gas-phase ligand-exchange reaction Mo(CH2CHCH2)4 + AlCl3 → Mo(CH2CHCH2)3Cl + Al(CH2CHCH2)Cl2 by ωB97X-D3(BJ) → distance between the Mo and C atoms of the reacting bond in the first reactant 2.29 Å, MBO(Mo–C) for the reacting bond in the first reactant 1.93, net charge on the Mo atom in reactant 1 by Hirshfeld partitioning 0.48 e, second reactant's reacting Al–Cl bond length 2.07 Å, Mayer's bond order for the reacting aluminum-chlorine bond in the second-listed reactant 1.27, Al Hirshfeld charge (reactant 2) 0.54 e